DFT (r2SCAN) run on SrGa₂N₂ in R-3m, no. 166 finished: density = 5.90 g/cm³, energy above competing phases = 130 meV/atom, cohesive energy = 3.99 eV/atom
DFT (r2SCAN) run on AuAlO₂ in R-3m, no. 166 finished: density = 9.55 g/cm³, cohesive energy = 5.26 eV/atom